[r²SCAN+SOC] Ti3TaNb2Ru6 intermetallic (P-3m1), neutral Ti vacancy defect (Vac_{Ti}) (site 2 of 2), 36-atom simulation cell: DOS within ~0.4 eV of E_F = 0.710 states/eV per atom
[PET-OMat-S (machine-learned potential)] strontium gold bismuth oxide Sr2AuBiO6 (C2/m), Lu substituting for Sr (Lu_{Sr}), 1/10 substitution: substitutional energy = -2.10 eV
[r2SCAN] TaRuPd2 (P4/mmm), Fe substituting for Ru, 1 in 8 (remark: doubtful): substitutional energy = 0.18 eV
[r²SCAN+rVV10] RuCo2Ni intermetallic (P4/mmm), neutral Co vacancy defect (Vac_{Co}), 32-atom simulation cell: DOS within ~0.4 eV of E_F = 0.883 states/eV per atom, spin polarization near the Fermi level = -33.95 %, cell spin magnetic moment = 46.65 μB, maximum spin magnetic moment on a single atom = 2.096 μB
[HSE03] ScCo2 (P63/mmc), (10-10) surface, 4.1 Å film (remark: doubtful: it includes the strain energy of another functional's geometry): γ_surf = 1.39 J m⁻²
[PBEsol] TiMnFeAl (F-43m): DOS within ~0.4 eV of E_F = 0.851 states/eV per atom, spin polarization near the Fermi level = -75.58 %, maximum spin magnetic moment on a single atom = 1.507 μB
[HSE06] RbBr (rubidium bromide) (R3m): shear modulus (VRH average) = 6.09 GPa, Hill Young's modulus E_H = 15.69 GPa, C11 = 18.48 GPa, C12 = 8.69 GPa, C13 = 8.08 GPa, C33 = 25.35 GPa; vs experiment: RbBr (Fm-3m): shear modulus = 6.5 GPa (polycrystal, 298 K), Young's modulus = 17 GPa (polycrystal, 298 K)
[r²SCAN+SOC] As2CuO2Y2Zn (P-4m2), neutral antisite Cu on the Y sublattice (Cu_{Y}), 32-atom simulation cell: DOS within ~0.4 eV of E_F = 0.315 states/eV per atom